Calculated properties

formula, symmetry, system, functional, net spin moment of the cell [μB], largest spin moment on one atom [μB]
PtBr2I2, P-1, "neutral Br vacancy (site 2 of 2), 30-site supercell", r2SCAN+D3(BJ), 1, 0.364